Computed values

free pair of neutral aluminum and krypton atoms, lowest electronic state found, spin-unrestricted by scalar-relativistic r2SCAN → Nα − Nβ at R = 0.5 Å 3, Nα − Nβ at R = 0.6 Å 3, Nα − Nβ at R = 0.7 Å 1, Nα − Nβ at R = 0.8 Å 1, Nα − Nβ at R = 0.9 Å 1, Nα − Nβ at R = 1 Å 1
reaction cyclo[CH(Si)CHCHCHCH]* → (Cp)* + Si* on Sc/Si-terminated ScSi(010) (axes c < a < b) by RPBE//rev-vdW-DF2 (remark: not checked against measurements; the program warned about an electronic state) → energy of reaction with all species adsorbed separately -1.54 eV
F-transfer step from adsorbed POF₃ to the Rh(211) surface, POF₃* → PF₂O* + F* by rev-vdW-DF2 (remark: not checked against measurements) → energy of reaction with all species adsorbed separately -1.00 eV
a-In–Ga–Zn–O with cation ratio In:Ga:Zn = 1:4:1, Zn atom (bonded to 4 O; 2.51 Å from the defect) at interstitial H (charge -1; as H on metal; nearest metals Ga at 1.6 Å, Zn at 2.5 Å, Ga at 2.7 Å, In at 2.9 Å and In at 3.3 Å) by LAK on r2SCAN geometries (remark: such values missed their lab check; a learned potential made the glass; usually not the lowest form at this charge) → ⁶⁷Zn NQCC (C_Q) -24.0 MHz
reaction MoO(OH)Cl₂* + H* → MoOCl₂* + H₂O* on the Mo(111) surface by harmonic transition-state theory on r2SCAN+rVV10//rev-vdW-DF2 (remark: the same calculation in rev-vdW-DF2 missed its lab check on barriers; the saddle is only one stage's, and another may be higher; DFT didn't follow the whole path) → log10 of the site-normalized forward rate constant in s⁻¹ at unit coverages, 200 °C -8.1, log10 of the site-normalized forward rate constant in s⁻¹ at unit coverages, 300 °C -4.4, log10 of the site-normalized forward rate constant in s⁻¹ at unit coverages, 400 °C -1.7, log10 of the backward rate constant in site⁻¹ s⁻¹ at 300 °C and unit coverages 5.2
surface-bound SiH₂I on IrSi (011) in the b < a < c axis setting, Si-terminated by rev-vdW-DF2 (remark: this method missed its lab check; some starts fell apart, so it may be short-lived) → ΔE_form with SiH₄, HI and H₂ gases as the energy reference -2.59 eV
gas-phase reaction MoF5(NH2) → MoF5 + NH2 by r2SCAN-D4//PBE0-D3(BJ) (remark: not checked against measurements) → bond dissociation enthalpy at 298 K 241.6 kJ mol⁻¹
H-terminated Si(100)-(2×1) with one H per dimer atom, reaction Si-H* + HfCl4 → Si-HfCl3* + HCl (ligand exchange on a hydrogen-ended surface), 1.18 nm² cell by r2SCAN+rVV10 (remark: not checked against measurements) → activation energy with respect to the adsorbed reactant 1.70 eV, ETS − E(separated reactants) 1.24 eV, reverse activation barrier measured from the adsorbed final state 0.21 eV, overall energy barrier including desorption (largest rise from any state to a later one) 1.89 eV
tetragonal rutile tin dioxide, F-on-O substitution next to an O vacancy, charge +1, atom: Sn with 4 O at 2.04 to 2.11 Å and 1 F at 2.27 Å, 1.9 Å from the defect by PBEsol ΔSCF on r2SCAN geometries (remark: such values missed their lab check, which had only other elements) → Sn 3d XPS chemical shift relative to the defect-free host 0.14 eV
the gas-phase dissociative electron attachment e⁻ + SiEt(OMe)2 → SiEt(OMe) + OCH3⁻ by CCSD(T)//ωB97X-D3(BJ) (remark: not checked against measurements) → thermodynamic threshold energy at 0 K 1.83 eV
a-In–Ga–Zn–O with cation ratio In:Ga:Zn = 1:3:6, O atom (bonded to 4 Zn at 1.93 to 2.13 Å), defect-free, quenched sample 2 by r²SCAN (remark: such values missed their lab check; a learned potential made the glass) → ¹⁷O NMR quadrupolar coupling parameter C_Q 2.60 MHz, quadrupolar asymmetry 0.66
alpha-quartz silica, Ge-on-Si substitution by HSE06 (remark: this charge state isn't settled) → nearest-neighbour Ge–O distance, charge state 0 1.72 Å, off-center distance of the Ge dopant, charge state 0 0.04 Å, nearest-neighbour Ge–O distance, charge state -2 1.81 Å, off-center distance of the Ge dopant, charge state -2 0.48 Å
wurtzite AlN with 16.7% In on the cation sublattice, (0001) film at -3% biaxial strain, one quasi-random Al40In8N48 cell, lowest unconstrained path found for polarization reversal in 48 formula units by r2SCAN+rVV10 (remark: not checked against measurements) → ferroelectric switching barrier 110.4 meV per formula unit
porous organosilica glass (SiCOH) with Me/Si = 2/3 (simulation cell: Si₂₇C₁₈O₄₅H₅₄), reaction Si-CH3 + HF → Si-F + CH4 of one molecule with one Si-CH3 bond, at one 1.83 Å bond picked as typical, with the attacked Si bonded to 3 O and 1 C, and the leaving C to 3 H and 1 Si at angles of 110°, 110° and 112° to the bond by rev-vdW-DF2 on r2SCAN+rVV10 geometries (remark: barely checked against measurements; the glass is a bond-switching model; probably about 0.2 eV too low, to judge by coupled cluster on molecules) → saddle-point energy (isolated molecule + pristine glass taken as zero) 1.44 eV, barrier height from the molecule's lowest-energy configuration adjacent to the bond 1.85 eV
AbA/CaC/AbA/BaB-stacked 4-layer WS₂, sites lettered from the bottom, anions in capitals by optB86b-vdW (remark: not checked against measurements) → in-plane lattice constant held at the single-layer value 3.168 Å, interlayer binding energy per interface 25.16 meV/Å², potential step (top vacuum minus bottom vacuum) -0.4 mV, out-of-plane dipole moment per unit area P_2D (positive upward) -0.004 pC/m
reaction NiCp(NO)* → Ni(Cp)* + NO* on Al/Ni-terminated NiAl(110) by rev-vdW-DF2 (remark: this method puts whole depositions too far uphill) → energy of reaction with all species adsorbed separately 0.05 eV
wurtzite-structure ZnO containing 16.7 at.% lithium and 16.7 at.% scandium relative to total cations, stress-free, one quasi-random Zn32Li8Sc8O48 cell by HSE06 (remark: this method missed its lab check) → calculated band gap (counting any defect levels) 3.0 eV
amorphous SiOCN with 11% H and one added In atom, charge +2, Fermi level at mid-gap, mean over cells' lowest sites by DD-PBE0 on r2SCAN geometries (remark: not checked against measurements; the glass is a bond-switching model; charge or spin leaves the guest in some cells) → solution energy relative to a free In atom 1.00 eV
gaseous W(CO)5(NH3), name: amminepentacarbonyltungsten by ωB97M-V//ωB97X-D3(BJ) → energy change of the cation on relaxation from the neutral geometry -0.25 eV, anion relaxation energy (E_relaxed − E_neutral geometry) -0.07 eV
amorphous InGaZnO4 of low density (5.24 g/cm³), O atom (bonded to 1 In and 2 Zn; 3.07 Å from the defect) at an O vacancy holding one H (charge +1; as H on metal; the missing O was bonded to 2 Ga and 1 Zn; nearest metals Ga at 1.8 Å, Zn at 2.0 Å, Ga at 2.7 Å, Zn at 3.1 Å and Zn at 3.6 Å) by r²SCAN (remark: not checked against measurements; a learned potential made the glass; without the cell's charged background, about 0.2 eV higher per unit of positive charge; with the core hole its sign may differ) → initial-state O 1s core-level binding energy shift relative to the O average in the defect-free film -0.64 eV, O 1s binding energy shift without final-state effects, relative to the same atom in the absence of the defect -0.04 eV
argutite (germanium dioxide), diffusion of interstitial As, path: the lowest for long-range travel along one line, charge +3 by HSE06 (remark: not checked against measurements) → migration energy 1.96 eV
amorphous In-Ga-Zn oxide (In:Ga:Zn = 1:1:2), O atom (bonded to 2 In and 2 Zn at 1.92 to 2.16 Å), defect-free, quenched sample 4 by r2SCAN with semicore states (remark: such values missed their lab check; a learned potential made the glass) → ¹⁷O NMR quadrupolar coupling parameter C_Q 2.13 MHz
free pair of neutral oxygen and xenon atoms, lowest electronic state found, relative to the separate atoms by scalar-relativistic r2SCAN (remark: not checked against measurements) → E_int at R = 0.5 Å 864.8 eV, E_int at R = 0.6 Å 494.1 eV, E_int at R = 0.7 Å 301.4 eV, E_int at R = 0.8 Å 190.3 eV, E_int at R = 0.9 Å 119.2 eV, E_int at R = 1 Å 72.72 eV
gas-phase reaction SeMe(tBu) → SeMe + tBu by a collision-limit estimate on ωB97M(2)//PBE0-D3(BJ) (remark: not checked against measurements) → upper bound on log10(k∞/s⁻¹) at 200 °C -8.6, upper bound on log10(k∞/s⁻¹) at 300 °C -3.8, upper bound on log10(k∞/s⁻¹) at 400 °C -0.3
Al₂BaSi₂ (space group I4/mmm, No. 139), r2SCAN structure by r²SCAN → G/A (ballistic) across (001) 0.169 ×10¹⁵ S/m², G/A (ballistic) across (100) 0.193 ×10¹⁵ S/m², G/A (ballistic) across (110) 0.198 ×10¹⁵ S/m², G/A (ballistic) across (101) 0.193 ×10¹⁵ S/m², G/A (ballistic) across (111) 0.199 ×10¹⁵ S/m²
amorphous HfO₂ sandwiched between TiN(001) electrodes, added O atom (bonded to 4 Ti at 1.89 to 1.90 Å; 3.2 Å into the electrode from the electrode's outer plane) at interstitial O (3.2 Å into the electrode from the electrode's outer plane) in a stack by LAK ΔSCF on r2SCAN geometries (remark: atoms' shifts narrowly missed their lab check; one small model of the interface; the stack has a lower, rebuilt form; the shift's zero is unsure by a few tenths of an eV; includes this model's interface dipole) → O 1s core-level shift relative to the mean binding energy 3 to 5.5 Å from the metal in defect-free amorphous HfO₂ -1.12 eV
gas-phase EI fragmentation BH₃ + e⁻ → [BH₂]⁺ + H + 2e⁻ by CCSD(T)//ωB97X-D3(BJ) (remark: not checked against measurements) → thermodynamic threshold energy at 0 K 12.69 eV
Ga₁₃Nb₅ (space group Cmmm, No. 65), r2SCAN structure, axes c < a < b by r2SCAN + Boltzmann transport with a constant relaxation time (remark: this method missed its lab check on Hall coefficients for a constant mean free path; so anisotropic that a polycrystal's value can lie far from the mean) → initial slope dρ_H/dB of the ordinary Hall resistivity for B ∥ a at 295 K (negative if electron-like) 3.00 ×10⁻¹⁰ m³/C, low-field Hall coefficient R0 for H ∥ b at T = 295 K 8.19 ×10⁻¹⁰ m³/C, ordinary weak-field Hall coefficient at 295 K with the field along the c axis (negative for electron-like carriers) 5.01 ×10⁻¹⁰ m³/C, direction-averaged initial slope dρ_H/dB of the ordinary Hall resistivity at 295 K (negative if electron-like) 5.40 ×10⁻¹⁰ m³/C
gaseous SeOCl, name: chlorooxoselenium by binary-encounter-Bethe (BEB) theory on Hartree-Fock orbitals with an ωB97M-V threshold (remark: not checked against measurements) → electron-impact ionization rate constant (Maxwellian EEDF, Te = 2 eV) 1.5e-16 m³/s, electron-impact ionization rate constant (Maxwellian EEDF, Te = 3 eV) 1.3e-15 m³/s, electron-impact ionization rate constant (Maxwellian EEDF, Te = 5 eV) 9.2e-15 m³/s, electron-impact ionization rate constant (Maxwellian EEDF, Te = 10 eV) 5e-14 m³/s
wurtzite AlN with 33.3% Sc on the cation sublattice, (0001) film at 0% biaxial strain, one quasi-random Al32Sc16N48 cell, uniform polarization reversal through the layered hexagonal structure by HSE06 on r2SCAN+rVV10 geometries → calculated band gap (at the transition state) 2.5 eV
gaseous CHF=CH⁺, singlet, rearranged, cation of: 2-fluorovinyl radical by ωB97X-D3(BJ) → zero-point energy 0.819 eV, lowest harmonic wavenumber ν̃_min 334 cm^-1, harmonic wavenumber of the highest-frequency mode 3174 cm^-1
surface reaction AlH(Me-amd)(ads) → AlH(ads) + Me-amd(ads) on Ir(111), Me-amd: N,N'-dimethylacetamidinate by harmonic transition-state theory on RPBE//rev-vdW-DF2 (remark: a bond is so stretched that an adsorbate may be little more than its pieces) → log10 k_fwd (s⁻¹) at 200 °C -6.1, log10 k_fwd (s⁻¹) at 300 °C -3.3, log10 k_fwd (s⁻¹) at 400 °C -1.3